Formula  Space group  Case  observed  Method  Remark  Result
R-phase bismuth ferrite  -  +3% isotropic strain within the (0001) plane  unstrained BiFeO3 (R3c): ordered moment = 3.75 μB (for Fe)  DFT (PBEsol)  -  maximum local spin moment 3.657 μB
BFe2Mo3  P4132  -  -  DFT (PBE)  -  maximum local spin moment 2.200 μB
CoO3Zn  R-3  ε_[0001] = -1%, uniaxial  -  PW91  -  maximum local spin moment 0.658 μB
Li3MnNi4O8  C2/m  -  -  PBE+U  -  maximum local spin moment 3.120 μB
Fe23B3C3  R3m  -  -  DFT (PBE)  -  maximum local spin moment 2.750 μB
bismuth manganite  R3m  (11-20) biaxial strain, ε∥ = -3%, ε⊥ = 0  unstrained BiMnO3 (monoclinic perovskite, C2): ordered moment = 3.2 μB (for Mn, 20 K, neutron powder diffraction)  DFT (PBE)  -  maximum local spin moment 3.638 μB; strain energy Es 18.60 meV per atom; average in-plane stress (σxx + σyy)/2 (tensile > 0) -7.800 GPa
AsMn2Na2Sb  P4mm  ε_[110] = -2.4%, uniaxial  -  DFT (PBE)  -  maximum local spin moment 3.975 μB
FeNiO2  R-3m  -  -  DFT (PBE)  -  maximum local spin moment 3.399 μB
MgMnTe2  P3m1  lattice fixed to that of MgZnTe2  -  LDA+U  -  maximum local spin moment 4.381 μB
GdNi4Si2  P42/mnm  -  -  PBE+U  -  maximum local spin moment 6.910 μB
sidorenkite (CMnNa3O7P)  -  -  -  mBJ  -  maximum local spin moment 4.589 μB
Co3GeS2Sn  R-3m  -  -  HSEsol  -  maximum local spin moment 0.513 μB
manganese sulfide  R-3m  -  MnS (α, Fm-3m): ordered moment = 5 μB (for Mn, low temperature, neutron diffraction)  DFT (PBE)  -  maximum local spin moment 4.145 μB
BaMn6Na2O14  C2  -  -  PBE+U  -  maximum local spin moment 3.850 μB
AsClMn2  P4mm  -  -  rev-vdW-DF2  -  maximum local spin moment 3.453 μB
VPtSe2Te2  Pm  -  -  HSE06 hybrid DFT  -  maximum local spin moment 1.442 μB
manganese(II) bromide  C2/m  -  MnBr2 (trigonal, P-3m1): ordered moment = 5 μB (for Mn, 1.35 K)  HSEsol  -  maximum local spin moment 4.547 μB
vanadyl molybdate  -  2D slab  -  r2SCAN meta-GGA  doubtful  maximum local spin moment 0.628 μB
CdO3V  Cmcm  input structure: Cmcm, No. 63  -  DFT-LDA  -  maximum local spin moment 0.978 μB
TaTiV2O8  Cm  -3% biaxial strain in the (001) plane  -  DFT (PBEsol)  -  maximum local spin moment 1.047 μB; average in-plane stress (σxx + σyy)/2 (tensile > 0) -11.57 GPa
AgCrP2Se6  C2  -  -  r2SCAN+rVV10  -  maximum local spin moment 3.118 μB
rock-salt VO  Fm-3m  -  -  PBEsol+U  -  maximum local spin moment 2.398 μB
MgMnS2  Cm  -  -  SCAN  not the ground state  maximum local spin moment 4.430 μB
LaCrO3  Pnma  on the lattice of YCrO3  unstrained LaCrO3 (perovskite, Pnma): ordered moment = 2.8 μB (for Cr)  AM05  -  maximum local spin moment 2.555 μB